Computed values

compound & system & method & remark & isotropic ⁶⁹Ga hyperfine coupling [MHz] & principal ⁶⁹Ga hyperfine value (smallest in size) [MHz] & principal ⁶⁹Ga hyperfine value (middle in size) [MHz] & principal ⁶⁹Ga hyperfine value (largest in size) [MHz] \\
\hline
a-GaZnO (Ga:Zn = 5:1) & Ga atom (neighbours O at 1.83, 1.85, 1.86 and 1.89 Å; nearest metal Zn at 3.12 Å; 2.65 Å from the defect) at interstitial H (charge 0; as unbonded H; nearest metals Zn at 2.4 Å, Ga at 2.6 Å, Ga at 2.7 Å, Ga at 2.7 Å and Ga at 2.8 Å) & r²SCAN & a learned potential made the glass; this method's Ga and In couplings were 30 to 70% too small in two measured radicals; the isotropic part lacks core polarization; this form is never the stable one in HSE06 & -33.1 & -31.9 & -33.1 & -34.2 \\
a-GaZnO (Ga:Zn = 2:1) & Ga atom (neighbours O at 1.83, 1.85 and 1.94 Å; nearest metal Zn at 2.84 Å; 1.85 Å from the defect) with the most spin in its sphere at an O vacancy (charge +1; the missing O was bonded to 2 Ga and 1 Zn; nearest metals Ga at 1.9 Å, Zn at 2.5 Å, Zn at 2.9 Å, Ga at 3.2 Å and Ga at 3.5 Å) & LAK on r²SCAN geometries & not checked against measurements; a learned potential made the glass; the isotropic part lacks core polarization; this form is never the stable one in HSE06 & 2819 & 2747 & 2748 & 2961 \\
non-crystalline InGaZnO4 & Ga atom (neighbours O at 1.88, 1.92, 1.98, 2.03 and 2.04 Å; nearest metal Zn at 3.06 Å; 5.62 Å from the defect) at an O vacancy with one H 2.5 Å away (charge 0; as H on metal; the missing O was bonded to 2 In and 2 Zn; the metals nearest to the vacant site are In at 2.3 Å, Zn at 2.4 Å, Zn at 2.4 Å, In at 2.8 Å and Zn at 2.9 Å) & LAK on r²SCAN geometries & not checked against measurements; a learned potential made the glass; it may ionize in a larger cell; the isotropic part lacks core polarization; this form is never the stable one in HSE06 & 164 & 161 & 161 & 170 \\
a-InGaO (In:Ga = 1:5) & Ga atom (neighbours O at 1.78, 1.83, 1.87 and 1.88 Å; nearest metal Ga at 2.98 Å; 7.32 Å from the defect) at an O vacancy holding one H (charge 0; as H on metal; the missing O was bonded to 3 Ga; nearest metals Ga at 1.9 Å, Ga at 1.9 Å, Ga at 2.5 Å, Ga at 3.3 Å and Ga at 3.5 Å) & HSE06 on r²SCAN geometries & not checked against measurements; a learned potential made the glass; this method's Ga and In couplings were 30 to 70% too small in two measured radicals; the isotropic part lacks core polarization; this form is never the stable one in HSE06 & 50.4 & 47.4 & 47.6 & 56.3 \\